Simulation summary

We ran r2SCAN+rVV10, without spin-orbit coupling, averaged at 300 K, over all directions on CaPb3Te4 in R-3m and found that its mean hole mass is 0.20 mₑ.

When orthorhombic ordered Cs0.6Na0.4I in Immm is calculated with r2SCAN+rVV10, averaged at 300 K, the mean hole mass is 2.84 mₑ.

We ran r2SCAN+rVV10, averaged at 300 K on monoclinic Sn3WO6 in C2/c and found that its mean hole mass is 4.44 mₑ.

We ran r2SCAN, averaged at 300 K, over all directions on orthorhombic calcium hafnate in Pnma and found that its mean hole mass is 1.47 mₑ.